{"compound": "monoclinic zirconium(IV) oxide", "system": "Cl_O-Ge_Zr associate, charge -1, on the O site with 3 Zr at 2.05 to 2.16 Å, atom: Zr with 6 O at 2.07 to 2.22 Å and 1 Cl at 2.40 Å, 2.4 Å from the defect", "method": "r2SCAN ΔSCF", "remark": "such values missed their lab check, which had only other elements; less sure, as charge may have moved towards the hole", "ΔBE(Zr 3d) vs. defect-free bulk [eV]": -0.46, "core-hole screening component of the zirconium 3d XPS chemical shift vs. the defect-free crystal [eV]": -0.32}